formula  symmetry  system  method  remark  result
TiSi2  Fddd  a shortest, b intermediate, c longest  r2SCAN meta-GGA  not checked against measurements  bulk ballistic conductance per unit area along [100] at room temperature 0.669 ×10¹⁵ S/m²
oxidation of the Ge–Si bond in the SiGe cluster model GeH(GeH3)(SiH3)-SiH3 by HO2⁻ in water  -  3 extra explicit H2O, [etchant] = 1 M, multistep oxidation, not the lowest path found  PBE0-D3(BJ)/SMD//B3LYP-D4  this method missed its lab check; ωB97M-V's barriers for Ge and SiGe are far above those from measured etch rates  maximum Gibbs energy rise from the reactants or any minimum to a later transition state at 25 °C 40.9 kJ mol⁻¹
α-GaN  -  Pt_Ga, net magnetization 2 μB (q = +1), 3 μB (q = 0)  HSE06 hybrid DFT  such values missed their lab check  Franck–Condon shift dFC in charge state +1, from the geometry of charge state 0 0.53 eV; Huang–Rhys factor for lattice relaxation after the charge-state change 0 → +1, evaluated in charge state +1 13; energy of the effective phonon mode at charge +1, 1D configuration coordinate for the +1/0 transition 34 meV; Franck–Condon shift dFC in charge state 0, from the geometry of charge state +1 0.58 eV; Huang–Rhys factor for lattice relaxation after the charge-state change +1 → 0, evaluated in charge state 0 14; energy of the effective phonon mode at charge 0, 1D configuration coordinate for the +1/0 transition 35 meV
CH3C(O)O on Ir(111) with 9.7 preadsorbed O atoms per nm²  -  1.03 nm² surface supercell  rev-vdW-DF2  this method missed its lab check on clean surfaces; the layer rearranges into a higher form than its reference, and a lower one may exist; the search may have missed a lower arrangement of the layer  E_form (ref. CH4(g), H2O(g), H2(g)) 2.12 eV; change in E_ads with respect to the pristine surface (positive = less strongly bound) 0.75 eV
amorphous InGaZnO4 (cooled at 270 K/ps)  -  Zn atom (bonded to 4 O at 1.88 to 2.09 Å), defect-free, quenched sample 8  r²SCAN with semicore states  such values missed their lab check; a learned potential made the glass  ⁶⁷Zn quadrupole coupling constant (C_Q) -26.9 MHz
H2O on Si0.5Ge0.5(100)-(2×1):Cl, one Cl on every dimer atom  -  0.82 intact molecules per nm²  r²SCAN+rVV10  one random arrangement of the alloy  surface preparation energy (distortion to the adsorption geometry) 0.08 eV; adsorbate distortion energy 0.01 eV; interaction energy (E_int) of the distorted fragments, adsorbate and surface -0.62 eV; E_ads,nl (nonlocal dispersion part of the adsorption energy) -0.16 eV; ΔE_ZPE on adsorption 0.08 eV; largest harmonic wavenumber of the adsorbed species 3698 1/cm
Pd2Si  P-62m  off-stoichiometric, +0.2 at.% Pd  PBEsol + dilute-defect thermodynamics  the same calculation in r2SCAN missed its lab check on diffusion in compounds; a lower path may exist; the crystal distorts easily, so it may depend on the cell  Arrhenius activation energy of Dc for the Si antisite-vacancy pair at 300 °C, including defect formation and migration 6.53 eV
an O vacancy near the interface of amorphous Al2O3 on amorphous InGaZnO4  -  1.6 Å into the amorphous InGaZnO4 from interface 2, total charge +2, reaction: H in the O vacancy + H on a nearby anion → the vacancy + H2  HISS  one path at one site in one model; the reactants have a lower arrangement; not checked against measurements  ETS − EIS 1.45 eV
NiSi  Pnma  freestanding 1.84-nm-thick (010)-oriented thin film, thickness: 11 atomic layers, adsorbate: O (ordered, top side only), coverage: 3.5 atoms/nm²  r2SCAN meta-GGA  -  DOS at EF per conductor atom 0.302 states/(eV atom)
Hf-O bond scission by aqueous HF2⁻ in Hf(OH)3-OSi(OH)3 (a model cluster for Hf silicate)  -  3 added explicit waters, c(etchant) = 1 mol/L, via initial addition of the new group to the metal  ωB97M-V/SMD//B3LYP-D4  this method missed its lab check; includes the metal's uptake of water; the metal may hold too few waters; forms with a further bridge, which can be much lower, were left out  E_elec(RC) rel. to isolated reactants -155.2 kJ mol⁻¹; electronic energy change from the separated reactants to the first transition state (forming the Hf-F bond) -130.0 kJ mol⁻¹; Eel(INT1, bond intact, new non-water group on the metal) − Eel(separated reactants) -190.2 kJ mol⁻¹; E_elec of the Hf–F bond-forming transition state TS2 relative to the sum of the isolated reactant energies -143.4 kJ mol⁻¹; electronic energy of the second reaction intermediate referenced to the free reactants (before bond cleavage, metal bearing a new non-water ligand) -221.5 kJ mol⁻¹; ΔE_elec of the third TS (2 H transfers) relative to the isolated reactants -165.8 kJ mol⁻¹
amorphous phase of In-Ga-Zn-O with 1:1:2 cation stoichiometry  -  In atom (bonded to 5 O; to 6 O without the defect; 3.31 Å from the defect) at interstitial H (charge +1; as a hydroxyl; nearest metals Ga at 2.4 Å, Zn at 2.5 Å, Ga at 3.2 Å, In at 3.3 Å and In at 3.6 Å)  LAK on r²SCAN geometries  such values missed their lab check, which had only other elements; a learned potential made the glass  ¹¹⁵In quadrupolar coupling constant C_Q 294 MHz
amorphous SiO2 with 4.1 OH per nm²  -  MoCl5 adsorbed on a full inhibitor layer of (tert-butyl)(dimethylamino)dimethylsilane (bound by SiMe2(tBu)(NMe2) + H* → SiC6H15* + C2H7N; 2.1 per nm²), 1.45 nm² cell  HSE06-D3(BJ)//r²SCAN+rVV10  not checked against measurements; one patch of a glass that a learned potential made; the slab has a lower form  adsorption energy of the intact molecule, negative when bound -0.86 eV
substitutional Cl at a top-layer Si site of the Si-terminated tetragonal WSi2(112) surface  -  structural relaxation displaces chlorine from the site  rev-vdW-DF2  this method missed its lab check on pure metals; metastable, as the impurity lies lower away from the site  ΔE for host + HCl(g) → host with Cl replacing one Si + ½ H2(g) + Si(s) -0.52 eV; energy of segregation from the corresponding site 4.4 Å deep to this site (negative if favorable) -4.27 eV
2H-WSe2  P63/mmc  P_Se-V_Se complex, 2H polytype, at the measured lattice, charge -1, atom: P with 3 W at 2.42 to 2.46 Å, part of the defect  PBEsol ΔSCF on r²SCAN geometries  such values missed their lab check, which had only other elements  P 2p binding energy minus that of phosphorus substituting for selenium in charge state -1 0.04 eV
ScSi  Cmcm  (010) surface, outer planes as cut: Si/Si/Sc/Sc at depths of 0.0/1.6/2.2/4.4 Å, axes: 4.0 × 9.9 × 3.7 Å  RPBE//rev-vdW-DF2  not checked against measurements  electron work function 5.35 eV
amorphous phase of In-Ga-Zn-O with 2:2:1 cation stoichiometry  -  O atom (bonded to 2 In and 1 Ga; 3.07 Å from the defect) at interstitial H (charge -1; as H on metal; nearest metals In at 1.8 Å, In at 1.9 Å, Ga at 2.7 Å, Ga at 3.2 Å and In at 3.4 Å)  r2SCAN meta-GGA  such values missed their lab check; a learned potential made the glass; usually not the lowest form at this charge  ¹⁷O quadrupolar coupling constant C_Q 5.31 MHz; electric-field-gradient (EFG) asymmetry η 0.57